r2SCAN run on Ba2SrSbO6 (space group R-3) finished: states at Fermi level with spin-orbit coupling = 0.58 per eV per atom
r2SCAN run on Cs3Au3Ga (space group C2/m) finished: states at Fermi level with spin-orbit coupling = 0.38 per eV per atom
r2SCAN run on La4MnSn8 (space group Pmm2) finished: states at Fermi level with spin-orbit coupling = 0.39 per eV per atom
r2SCAN run on Hf2BBi (space group P63/mmc) finished: states at Fermi level with spin-orbit coupling = 0.47 per eV per atom
r2SCAN run on Ir2O2F3 (space group C2/c) finished: states at Fermi level with spin-orbit coupling = 0.48 per eV per atom, cohesive energy with spin-orbit coupling = 4.34 eV/atom
r2SCAN+rVV10 run on Sc3HfSb4 (space group Cmmm) finished: states at Fermi level with spin-orbit coupling = 0.29 per eV per atom
r2SCAN run on Ca3CuAu6Ge4 (space group Imm2) finished: states at Fermi level with spin-orbit coupling = 0.34 per eV per atom
r2SCAN run on ZrIr2Pd (space group P4/mmm) finished: states at Fermi level with spin-orbit coupling = 0.59 per eV per atom
r2SCAN run on LaScTaIr2 (space group I-4m2) finished: states at Fermi level with spin-orbit coupling = 0.81 per eV per atom, cohesive energy with spin-orbit coupling = 6.41 eV/atom
r2SCAN run on ScPd6Bi (space group P4/mmm) finished: states at Fermi level with spin-orbit coupling = 0.24 per eV per atom
r2SCAN run on Cr2Pt6B (space group Fm-3m) finished: states at Fermi level with spin-orbit coupling = 0.76 per eV per atom, cohesive energy with spin-orbit coupling = 5.21 eV/atom
r2SCAN run on PaPtCuSi2 (space group I-4m2) finished: states at Fermi level with spin-orbit coupling = 0.62 per eV per atom
r2SCAN run on KAcRhO3 (space group C2/m) finished: states at Fermi level with spin-orbit coupling = 0.16 per eV per atom
r2SCAN run on ScMgSb (space group P4/nmm) finished: states at Fermi level with spin-orbit coupling = 0.51 per eV per atom
r2SCAN run on Sr4AgAuN2 (space group Amm2) finished: states at Fermi level with spin-orbit coupling = 0.05 per eV per atom
r2SCAN run on Mg14MnSb (space group P-6m2) finished: states at Fermi level with spin-orbit coupling = 0.40 per eV per atom